Calculated properties

When CdHg4SeTe4 [P1] is calculated with PET-MAD-S 1.6 (machine-learned potential), the transverse speed of sound in a polycrystal is 1.292 km/s and the elastic Debye temperature is 133.4 K.
We ran r2SCAN meta-GGA on a neutral Ag-on-In antisite in Ag1 In1 Mg3 [Pm3̄m] (30-atom simulation cell) and found that its mean outward shift of the defect site's first shell of neighbours is -0.060 Å and its largest shift of a host atom is 0.139 Å.